Calculated properties

Co migration by the interstitial mechanism in HfO2 [P21/c] (monoclinic, charge +2, unpaired electrons: 1) was studied in r²SCAN (remark: If the spin changes on the way, to 3 unpaired electrons, the barrier in r2SCAN could be as low as 3.10 eV; If the spin changes on the way, to 3 unpaired electrons, the barrier in HSE06 could be as low as 2.89 eV), where its Em along [1 0 1] equals 3.37 eV and its three-dimensional diffusion barrier (upper limit) equals 3.59 eV.

Within DD-RSH-CAM, substitutional Si on the Al site in Al2 Cu2 S3 Se1 [C2, #5] (remark: further charges may be stable) is found to have a (−/+) transition level above the valence band of 2.76 eV and a (−/+) transition level below the conduction band of 0.85 eV.

Within r2SCAN with HSE06 band edges, substitutional N on the S site in Al1 La3 Mg1 S7 [P6₃, #173] (Wyck. 2b, frac. coords. 1/3 2/3 0.78) (remark: further charges may be stable) is found to have a (−/0) acceptor level above the valence band of 0.41 eV and a (−/0) acceptor level below the conduction band of 2.96 eV.

At1 Hf1 N1 [Pmmn, #59] was studied in HSE, where its theoretical electronic band gap of a single layer equals 2.08 eV.

Antisite Er on the Pr sublattice in Cl4 Er1 H2 Pr1 [P-6m2, #187] (chemical potentials set by the host's decomposition products) was studied in r2SCAN+rVV10 with HSE06 band edges (remark: Its formation energy is below zero at every Fermi level, so either the crystal takes up this defect in bulk, or a competing phase that would limit it isn't listed), where its formation energy with the Fermi level at midgap equals -0.13 eV.

A random substitutional alloy of In₀.₂₆₇Ge₀.₇₃₃Te [Fm-3m, #225] was studied in r2SCAN+rVV10 (remark: The cell didn't keep the structure that is given, since the atoms of one kind of site moved 0.13 Å together, so its values are those of a distorted form), where its cell volume per atom equals 27.8 Å3/atom.

Ca vacancy in CaMgGe [Pnma] was studied in r2SCAN with HSE06 band edges, where its (−/0) acceptor level above the valence band equals 0.01 eV, its (−/0) acceptor level below the conduction band equals 0.28 eV, its (2−/−) double acceptor level above the valence band equals 0.02 eV and its (2−/−) double acceptor level below the conduction band equals 0.27 eV.

Within r2SCAN with HSE06 band edges, a missing As atom in As26 Ga27 N1 [P1, #1] (Wyckoff position 1a (0.87, 0.5, 0.22)) is found to have a (−/+) transition level above the valence band of 0.61 eV and a (−/+) transition level below the conduction band of 0.46 eV.

Within r2SCAN with HSE06 band edges, substitutional Al on the Ge site in As1 Cd1 Ge1 P1 [I2₁2₁2₁, #24] (at the defect's most favorable μ limit) is found to have a formation energy with the Fermi level at midgap of 0.33 eV.

Within r2SCAN with HSE06 band edges, Zn vacancy in Mg2CdZnS4 [I-42m] (remark: further charges may be stable) is found to have a zero-phonon line for electron capture in charge state -1 of 1.51 eV, a reorganisation energy λ for electron capture by a centre of charge -1 of 0.55 eV, a mean phonon energy ħω for electron capture at q = -1 of 31 meV, a lower-bound estimate of the Huang–Rhys parameter S for electron trapping in charge state -1 of 18.0, a classical NMP barrier (e⁻ capture, initial charge state -1) of 0.41 eV and a photoluminescence peak energy for radiative recombination of a conduction-band electron with the defect in charge state -1 of 0.96 eV.

The Sn self-interstitial in chalcopyrite CdSnP₂ [I-42d, #122] (at the defect's most favorable μ limit) was studied in r2SCAN+rVV10 with HSE06 band edges (remark: further charges may be stable), where its formation energy with the Fermi level at midgap equals 3.04 eV.

Within HSE, a missing O atom in Ba1 Bi1 O6 Sb1 [P-31c, #163] (remark: further charges may be stable) is found to have a (+/2+) double donor level above the valence band of 1.60 eV, a (+/2+) double donor level below the conduction band of 1.76 eV, a (0/+) donor level above the valence band of 1.81 eV and a (0/+) donor level below the conduction band of 1.55 eV.

The (011) surface of RbSb2(PO4)(SO4)2 [P-1] (ending in Rb over O, from the bulk band edges) was studied in r²SCAN, where its CBM depth below vacuum equals 1.31 eV.

Within HSE, a random substitutional alloy of Zr₀.₃₇₅Hf₀.₆₂₅SiO₄ [I4₁/amd, #141] is found to have a theoretical energy band gap of 6.61 eV.

Within r²SCAN, the (010) surface of Y3Cu2 [Cmmm] (ending in Y over Y and Cu) is found to have a WF of 2.74 eV.

The (001) surface of Ca3Zn [Cmcm] (ending in Ca over CaZn) was studied in r²SCAN, where its out-of-plane displacement of outer calcium atoms (positive away from the slab centre) equals -0.18 angstrom.

Within r2SCAN+rVV10 with HSE06 band edges, H in an interstitial position in Au1 Ca2 Sb1 [Fm-3m, #225] (at the defect's most favorable μ limit) is found to have a formation energy with the Fermi level at midgap of 1.36 eV.

Within r²SCAN, the (001) surface of MgHgO2 [C2/c] (ending in O over MgHg, from the bulk band edges) is found to have a VBM depth below vacuum of 5.97 eV.

Substitutional W on the Ta site in Co1 O6 Sr2 Ta1 [Fm-3m, #225] was studied in r2SCAN with HSE06 band edges (remark: further charges may be stable), where its number of unpaired electrons (q = +1) equals 0.00 and its number of unpaired electrons (q = 0) equals 1.

Within r2SCAN+rVV10, t-Se (01-11) (top layer a half-occupied layer of Se, then Se and Se, from the bulk band edges) is found to have a VBM depth below vacuum of 5.19 eV. Measurements on Se (P3121) find an ionisation energy of 6 eV (photoemission threshold).

Within r²SCAN, the (0001) surface of Fe3Co2Al3 [R3m] (ending in Al over Co) is found to have a WF of 4.43 eV.

Within r²SCAN, O1 Zr4 (01-12) [R-3, #148] (top layer 2 Zr, then 2 Zr and 2 O) is found to have a WF of 3.11 eV.

Ba1 S1 Se1 Sr1 (10-11) [R3m, #160] (top layer a half-occupied layer of Ba, then S, from the bulk band edges) was studied in r2SCAN+rVV10, where its CBM depth below vacuum equals 1.29 eV.

The complex formed by substitutional F on the O site and substitutional F on the O site in B1 MgO was studied in PBE0, where its metastable (+/2+) double donor level above the valence band equals 6.39 eV and its metastable (0/+) donor level above the valence band equals 6.35 eV.